## Cu2ZnSiTe2S2 in C2, Cu-site Mg (Mg_Cu), under the most favorable growth conditions for the defect
r²SCAN with HSE06 band edges results
formation energy with Fermi level in mid gap: 1.22 eV

## yttrium orthoscandate (YScO3) in P63cm, Sc-site Zr (Zr_Sc)
r²SCAN with HSE06 band edges results
zero phonon line (hole capture at charge 0): 4.04 eV
relaxation energy (hole capture at charge 0): 1.13 eV
mean phonon energy (hole capture at charge 0): 60 meV
lower bound on the Huang Rhys factor (hole capture at charge 0): 18.8
classical barrier to nonradiative capture (hole capture at charge 0): 1.89 eV
emission peak if radiative (hole capture at charge 0): 2.92 eV